## gray As (R-3m)
PBE+D3(BJ) results
C44: 53.89 GPa
experiment: C44 = 22.5 GPa (trigonal, single crystal, 298 K)

## LaYSc2O6 (R3)
SevenNet-0 (machine-learned potential) results
C44: 40.01 GPa
maximum zone-centre vibrational frequency of the computational cell: 592.9 cm^-1

## GaAlPSb (R3m)
PET-OMat-S (machine-learned potential) results
C44: 28.65 GPa
ν_VRH: 0.267
Vickers hardness (empirical model): 4.679 GPa

## ordered Hf0.5Zr0.5N (P-6m2)
PET-OMAD-S (machine-learned potential) results
C44: 140.3 GPa
ν_VRH: 0.239
aggregate compressional wave velocity VP: 6.371 km/s
transverse wave speed cT in a polycrystalline solid: 3.732 km/s
Debye characteristic temperature from elastic data: 545.3 K

## In3PAsSb (P3m1)
PET-MAD-S 1.6+D3(BJ) (machine-learned potential) results
C44: 21.75 GPa
ν_VRH: 0.310
Vickers hardness (empirical model): 3.614 GPa
aggregate compressional wave velocity VP: 3.996 km/s
transverse wave speed cT in a polycrystalline solid: 2.096 km/s
Debye characteristic temperature from elastic data: 227.0 K

## MgZnSi2O6 (R3)
SevenNet-0 (machine-learned potential) results
C44: 54.44 GPa
maximum zone-centre vibrational frequency of the computational cell: 771.2 cm^-1
ν_VRH: 0.289
aggregate compressional wave velocity VP: 8.221 km/s
transverse wave speed cT in a polycrystalline solid: 4.478 km/s
Debye characteristic temperature from elastic data: 709.9 K

## HfZrTiGeO8 (I-4)
SevenNet-l3i5 (machine-learned potential) results
C44: 36.84 GPa
maximum zone-centre vibrational frequency of the computational cell: 745.1 cm^-1
ν_VRH: 0.407
aggregate compressional wave velocity VP: 6.256 km/s
transverse wave speed cT in a polycrystalline solid: 2.483 km/s
Debye characteristic temperature from elastic data: 378.5 K

## MgBi2O6 (P42/mnm)
SevenNet-l3i5 (machine-learned potential) results
C44: 50.09 GPa
ν_VRH: 0.301

## CdHgZn3S5 (R3m)
Stillinger-Weber (force field) results
C44: 24.92 GPa

## Ag2PdH4 (I4/mmm)
SevenNet-0 (machine-learned potential) results
remark: doubtful: it relaxed to a cell whose proportions differ from the given one's by over 8%
C44: 12.61 GPa
maximum zone-centre vibrational frequency of the computational cell: 1660 cm^-1
ν_VRH: 0.401
aggregate compressional wave velocity VP: 3.715 km/s
transverse wave speed cT in a polycrystalline solid: 1.514 km/s
Debye characteristic temperature from elastic data: 230.2 K

## ScInAlGaO6 (R3)
MACE-MPA-0 (machine-learned potential) results
C44: 74.36 GPa
maximum zone-centre vibrational frequency of the computational cell: 637.7 cm^-1
mixing energy relative to ScInGa2O6 and ScInAl2O6 in the R3 structure: -2.479 meV per atom
ν_VRH: 0.305
aggregate compressional wave velocity VP: 7.400 km/s
transverse wave speed cT in a polycrystalline solid: 3.920 km/s

## GaAlSe3 (R3c)
PET-OMAD-S (machine-learned potential) results
C44: 21.32 GPa
maximum zone-centre vibrational frequency of the computational cell: 305.6 cm^-1

## Bi2RuFeO6 (R3)
MACE-MPA-0 (machine-learned potential) results
C44: 45.10 GPa

## HfMoN2 (P-6m2)
SevenNet-l3i5 (machine-learned potential) results
C44: 123.4 GPa
ν_VRH: 0.371
aggregate compressional wave velocity VP: 6.746 km/s
transverse wave speed cT in a polycrystalline solid: 3.059 km/s
Debye characteristic temperature from elastic data: 461.1 K

## Ti2CrN3 (I4/mmm)
PET-OMat-S (machine-learned potential) results
C44: 107.3 GPa

## Co2AlPb2 (P-3m1)
EAM (force field) results
C44: 19.14 GPa

## Sn3PtSe2S6 (R-3m)
PET-OMat-S (machine-learned potential) results
C44: 25.75 GPa
maximum zone-centre vibrational frequency of the computational cell: 324.8 cm^-1
mixing energy relative to Sn3PtS8 and Sn3PtSe8 in the R-3m structure: 7.606 meV per atom
ν_VRH: 0.246
aggregate compressional wave velocity VP: 3.758 km/s
transverse wave speed cT in a polycrystalline solid: 2.181 km/s

## YTaC2 (R-3m)
PET-OMAD-S (machine-learned potential) results
C44: 178.9 GPa

## Mg2SnSiN4 (I-4)
MACE-MPA-0 (machine-learned potential) results
C44: 113.9 GPa

## CoAl3 (R-3m)
PET-OMat-S (machine-learned potential) results
C44: 50.45 GPa
ν_VRH: 0.288
aggregate compressional wave velocity VP: 6.513 km/s
transverse wave speed cT in a polycrystalline solid: 3.556 km/s
Debye characteristic temperature from elastic data: 485.7 K

## ordered K0.4Na0.6Cl (I4/mmm)
PET-OMAD-S (machine-learned potential) results
C44: 8.23 GPa
ν_VRH: 0.264
aggregate compressional wave velocity VP: 4.173 km/s
transverse wave speed cT in a polycrystalline solid: 2.361 km/s
Debye characteristic temperature from elastic data: 264.8 K

## VTaC2 (P4/mmm)
SevenNet-l3i5 (machine-learned potential) results
C44: 105.3 GPa
ν_VRH: 0.294
aggregate compressional wave velocity VP: 7.140 km/s
transverse wave speed cT in a polycrystalline solid: 3.857 km/s
Debye characteristic temperature from elastic data: 587.4 K

## Co3PdGeSi3 (R3)
PET-OMat-S (machine-learned potential) results
C44: 69.83 GPa
ν_VRH: 0.325

## chalcopyrite MgSiP2
DFT (r2SCAN) results
C44: 57.47 GPa
ν_VRH: 0.293
aggregate compressional wave velocity VP: 7.580 km/s
transverse wave speed cT in a polycrystalline solid: 4.101 km/s
Debye characteristic temperature from elastic data: 495.7 K